Calculated properties

crystal	system	functional	remark	⁶⁹Ga isotropic hyperfine coupling [MHz]	Ga-69 dipolar hyperfine constant A_dip (A∥ = A_iso + 2A_dip) [MHz]
hexagonal GaN	Mn_Ga-H_i associate, charge +1, spin 2, about Cs symmetry, nucleus: Ga with 4 N at 1.94 to 1.97 Å, 3.34 Å from the atom with the most spin, mean of 2 alike	DD-PBE0 on HSE06 geometries	the isotropic part lacks core polarization	22.0	1.25
monoclinic Ga2O3	Li_Ga-N_O associate, charge +1, spin 1, on the Ga site with 4 O at a mean 1.84 Å and the O site with 3 Ga at a mean 1.91 Å, about C1 symmetry, nucleus: Ga with 4 O at 1.80 to 1.99 Å, 2.74 Å from the atom with the most spin	DFT-HSE06	the isotropic part lacks core polarization	61.0	6.94